Calculations on orthorhombic Sr2PaO4 [Pbam, #55] with r2SCAN+rVV10 yield a bulk elastic modulus of 106 GPa.
With RPBE, we obtain for trigonal InSb4Te7 [P-3m1, #164] (remark: on (0001)) a RPBE electric double-layer capacitance of 11.5 μF/cm² and a potential of zero charge (RPBE) of -0.27 V.
Calculations on ScTiN2 [C2/m] with r2SCAN meta-GGA yield a magnetic moment of 0.00 Bohr magnetons per atom.
With r2SCAN meta-GGA, we obtain for a neutral O vacancy in LiDyO2 [Pnma] (remark: 4f moments left out) a change in net magnetic moment per vacancy of 0.00 μB.
Calculations on rhombohedral BaSrBiSbO6 [R3, #146] with r2SCAN+rVV10 yield a magnetic moment of 0.00 Bohr magnetons per atom.
With r2SCAN+rVV10, we obtain for the (021) surface of Ru2Ir [Cmcm] a specific surface energy of 3.69 J/m^2.
Calculations on rhombohedral Nb3C2(01-15) surface [R-3m, #166] with r2SCAN meta-GGA yield a specific surface energy of 2.08 J/m^2.
Calculations on hexagonal Sr3CrN3 [P63/m, #176] with r2SCAN meta-GGA yield a modulus of rigidity (G) of 33 GPa and a Young's modulus of elasticity of 83 GPa.
With r2SCAN meta-GGA, we obtain for rhombohedral W6Mo(21-30) surface [R-3, #148] an electron work function of 4.26 eV.
Calculations on MnPd8Te2 [C2/m] with r2SCAN meta-GGA yield a magnetic moment of 0.00 Bohr magnetons per atom.
With r2SCAN meta-GGA, we obtain for monoclinic Ir8As23S(100) surface [Pm, #6] (remark: may be polar) a specific surface energy of 1.13 J/m^2.
With HSE06 hybrid DFT, we obtain for rhombohedral Hg3VO2F6 [R-3m, #166] a theoretical smallest direct band-gap energy Eg,dir of 2.52 eV and a theoretical Eg^SOC of 2.51 eV.
Calculations on tetragonal Ga2GeS [I-42d, #122] with HSE06 hybrid DFT yield a formation energy of -0.36 eV per atom.
Calculations on cubic ordered ZnSe0.875S0.125 [F-43m, #216] with G0W0 with spin-orbit coupling yield a theoretical bandgap of 2.63 eV.
With r2SCAN meta-GGA, we obtain for AgSbTeO6 [P-31c] a modulus of rigidity (G) of 28 GPa and a Young's modulus of elasticity of 77 GPa.
Calculations on orthorhombic Er3InS6 [Cmc21, #36] with r2SCAN meta-GGA yield a ρ of 5.85 g/cm^3 and a formation energy ΔEcp relative to the most competing phases of 23 meV per atom.